Simulation summary

Formula, Symmetry, System, Functional, Result
Ag3InTe4Tl2, P42/mcm, -, r2SCAN+rVV10, formation energy -0.25 eV per atom
LaYGe3, C2221, -, "r2SCAN, from the Fermi surface", mean plasma frequency 1.15 eV
Mg2BN2Br, C2/c, -, r2SCAN, net magnetic moment 0.00 μB per atom
cobaltic fluoride, C2/c, element: Co, PBEsol+U+V (U and V by linear response), largest moment of an atom by PBEsol+U+V 3.04 μB
B12La3Ni2Si2, I4/mmm, -, r2SCAN, shear modulus 107.6 GPa; Young's modulus 265 GPa
BrLa3O4, Cmcm, -, r2SCAN+rVV10, density 5.65 g/cm³; energy above competing phases 11 meV/atom; cohesive energy 6.77 eV/atom
Be5F6O7P2, C2, -, PBE, calculated least direct gap 5.35 eV
Ba3CoH5, I4/mcm, -, r2SCAN, density 4.98 g/cm³; cohesive energy 2.81 eV/atom
Ca2CdO6Te, P21/c, -, r2SCAN, density 5.40 g/cm³; energy above competing phases -2 meV/atom; cohesive energy 4.64 eV/atom
PdSe2Ta10W6, I4/mmm, -, r2SCAN, volume 17.6 Å³ per atom
AlBi2Ca3La3, P-62m, -, r2SCAN, net magnetic moment 0.42 μB per atom
Mn2(CO3)(SO3), Pmc21, -, r2SCAN+U, density 3.68 g/cm³; energy above competing phases 79 meV/atom